crystal; method; plasma frequency [eV]; rms Fermi velocity ⟨v_F²⟩^(1/2) [×10⁵ m/s]; ρ·λ [×10⁻¹⁶ Ω m²]; transport spin polarisation [%]
B2 FeRh; r2SCAN meta-GGA; 5.59; 4.32; 9.34; 42